DFT-HSE06 run on BiNi₂GaO₆ in R3 finished: net magnetization = 0.00 μB/atom
DFT-r2SCAN run on La₃CSb in Pnma finished: net magnetization = 0.00 μB/atom
DFT-r2SCAN run on NiGeSb₂ in P2₁/c finished: net magnetization = 0.00 μB/atom
r²SCAN+U run on KLiCa2Mg2Mn2V2(PO4)6 in P1 (remark: the magnetic order is undecided) finished: net magnetization = 0.10 μB/atom
r²SCAN+rVV10 run on Na3AgSn2S6 in C2/m finished: net magnetization = 0.00 μB/atom
DFT-r2SCAN run on Y₇Ga₁₆Sb in Cm finished: net magnetization = 0.00 μB/atom
DFT-r2SCAN run on FeCo7Cu2Te2 in P-3m1 (remark: the magnetic order is undecided) finished: net magnetization = 1.43 μB/atom
DFT-PBEsol run on K₆SrSi₄O₁₂ in C2/m finished: net magnetization = 0.00 μB/atom
r²SCAN+rVV10 run on CuNb₇S₁₆ in P2/c finished: net magnetization = 0.00 μB/atom
DFT-r2SCAN run on scheelite thulium orthovanadate (remark: 4f moments left out) finished: net magnetization = 0.00 μB/atom
r²SCAN+rVV10 run on Mg2GeSiN4 in Pc finished: net magnetization = 0.00 μB/atom
r²SCANh run on AgCuAl₂S₄ in I4̄2m finished: net magnetization = 0.00 μB/atom
DFT-r2SCAN run on Mn₂FeGaAl₂ in C2/m finished: net magnetization = 0.00 μB/atom
r²SCAN+rVV10 run on PtGeTe in P213 finished: net magnetization = 0.00 μB/atom
DFT-r2SCAN run on Pd₂Hg₅ in Ibam finished: net magnetization = 0.00 μB/atom
DFT-r2SCAN run on Lu₂NiSn₆ in Cmmm finished: net magnetization = 0.00 μB/atom
DFT-r2SCAN run on MgHgSi₂P₄ in I4̄ finished: net magnetization = 0.00 μB/atom
r²SCAN+rVV10 run on Cs₂Na₂Bi₂TeS₃ in Pc finished: net magnetization = 0.00 μB/atom
DFT-r2SCAN run on Y₂TeO₆ in P321 finished: net magnetization = 0.00 μB/atom
DFT-r2SCAN run on Mn₅OsN₂ in Cmmm (remark: the magnetic order is undecided) finished: net magnetization = 0.46 μB/atom
DFT-r2SCAN run on RbCuZrS₃ in Pnma finished: net magnetization = 0.00 μB/atom
r²SCAN+D4 run on CuScI₄ in C2/m finished: net magnetization = 0.00 μB/atom
r²SCAN+rVV10 run on Y2TeSe in P63/mmc finished: net magnetization = 0.00 μB/atom
r²SCAN+rVV10 run on Pd₃CuAs₈ in R3̄ finished: net magnetization = 0.00 μB/atom